Computed values

Q: What does r²SCAN+rVV10 give for amorphous Al15.8Hf10.7Zr10.3O58.1N5.1 (remark: a learned potential made the glass)?
A: The density is 6.011 g/cm³, the Young's modulus is 147 GPa, the mean coordination of the cations is 5.53, the mean bond length is 2.015 Å and the formation energy is -3.31 eV/atom.

Q: What does r²SCAN+rVV10 give for amorphous Si22.3Zn9.7P3.9O64.1 (remark: a learned potential made the glass)?
A: The density is 2.829 g/cm³, the Young's modulus is 58.4 GPa, the mean coordination of the cations is 3.98, the mean bond length is 1.704 Å and the formation energy is -2.60 eV/atom.

Q: What does r²SCAN+rVV10 give for non-crystalline Ta–Si–Sr–O (20.6 at.% Ta, 7.7 at.% Si, 2.5 at.% Sr and 69.3 at.% O) (remark: a learned potential made the glass)?
A: The density is 5.918 g/cm³, the Young's modulus is 72.0 GPa, the mean coordination of the cations is 5.32, the mean bond length is 1.970 Å and the formation energy is -3.04 eV/atom.

Q: What does DFT (r2SCAN) give for amorphous cobalt-tantalum (89 at.% Co and 11 at.% Ta) (remark: a learned potential made the glass)?
A: The density is 10.32 g/cm³, the mean coordination is 12.5, the mean bond length is 2.554 Å and the formation energy is 0.0785 eV/atom.

Q: What does r²SCAN+rVV10 give for amorphous Hf18.5Al11.3Y6.5O63.7 (remark: a learned potential made the glass)?
A: The density is 7.146 g/cm³, the Young's modulus is 144 GPa, the mean coordination of the cations is 5.89, the mean bond length is 2.074 Å and the formation energy is -3.62 eV/atom.

Task: estimate the DFT (r2SCAN) result for amorphous cobalt-phosphorus (83 at.% Co and 17 at.% P) (remark: a learned potential made the glass).
Answer: density 8.268 g/cm³ and formation energy -0.0670 eV/atom

Q: What does r²SCAN+rVV10 give for amorphous Hf15.2Ti8.1Zr7.8Al2.7O66.2 (remark: a learned potential made the glass)?
A: The density is 6.854 g/cm³, the Young's modulus is 137 GPa, the mean coordination of the cations is 6.15, the mean bond length is 2.065 Å and the formation energy is -3.57 eV/atom.

Task: estimate the r²SCAN+rVV10 result for amorphous Al62Ti38 oxide (remark: a learned potential made the glass).
Answer: density 3.569 g/cm³, Young's modulus 153 GPa, mean coordination of the cations 5.10, mean bond length 1.876 Å and formation energy -3.25 eV/atom

Task: estimate the r²SCAN+rVV10 result for amorphous Zr17.1La13.1Hf5.3O64.5 (remark: a learned potential made the glass).
Answer: density 6.347 g/cm³, Young's modulus 117 GPa, mean coordination of the cations 6.61, mean bond length 2.273 Å and formation energy -3.73 eV/atom

Q: What does r²SCAN+rVV10 give for amorphous Hf31.2Si4.3Al3.5O30.5N30.5 (remark: a learned potential made the glass)?
A: The density is 8.940 g/cm³, the Young's modulus is 165 GPa, the mean coordination of the cations is 5.61, the mean bond length is 2.086 Å and the formation energy is -2.56 eV/atom.

Task: estimate the r²SCAN+rVV10 result for amorphous Si39.7O22.3N38 (remark: a learned potential made the glass).
Answer: density 2.906 g/cm³, Young's modulus 198 GPa, mean coordination of the cations 4.05, mean bond length 1.710 Å and formation energy -1.65 eV/atom

Q: What does DFT (r2SCAN) give for amorphous W76Nb24 (remark: a learned potential made the glass)?
A: The density is 15.84 g/cm³, the mean coordination is 12.9, the mean bond length is 2.921 Å and the formation energy is 0.341 eV/atom.

Q: What does a learned potential give for amorphous arsenic-tellurium-selenium (18 at.% As, 67.2 at.% Te and 14.8 at.% Se)?
A: The density is 5.416 g/cm³, the number density is 29.40 atoms/nm³ and the mean coordination is 2.417.

Q: What does r²SCAN+rVV10 give for amorphous Si86Ca14 oxynitride with 31% N (remark: a learned potential made the glass)?
A: The density is 2.673 g/cm³, the Young's modulus is 110 GPa, the mean coordination of the cations is 4.27, the mean bond length is 1.826 Å and the formation energy is -2.36 eV/atom.

Task: estimate the r²SCAN+rVV10 result for amorphous Hf14.2La12.8Zr8.5O64.5 (remark: a learned potential made the glass).
Answer: density 7.156 g/cm³, Young's modulus 114 GPa, mean coordination of the cations 6.49, mean bond length 2.255 Å and formation energy -3.74 eV/atom

Task: estimate the r²SCAN+rVV10 result for amorphous tin-tellurium-selenium (13 at.% Sn, 82 at.% Te and 5 at.% Se) (remark: a learned potential made the glass).
Answer: density 5.869 g/cm³, Young's modulus 20.8 GPa, mean coordination 2.56, mean bond length 2.889 Å and formation energy 0.0332 eV/atom